| Formula | Space group | System | Functional | Remark | Result |
|---|---|---|---|---|---|
| zinc-blende GaP | F-43m | Ge on P's site, charge -1 | r²SCAN | - | isotropic on-site force constant of Ge 13.8 eV/Å² |
| 4H-carborundum | - | germanium atom occupying a carbon lattice site (Ge_C), 4H host, spin-1/2 defect on the hexagonal carbon lattice site, net charge +1 | GGA-PBEsol | rough, as its electronic state depends on the k-points; sensitive to a small gap between the defect's levels | minimum principal value of the onsite force-constant tensor Φii of the germanium atom 17.7 eV/Å²; on-site force constant of Ge along the intermediate principal axis 22.1 eV/Å²; on-site spring constant k_max of germanium in the direction of greatest stiffness 24.3 eV/Å² |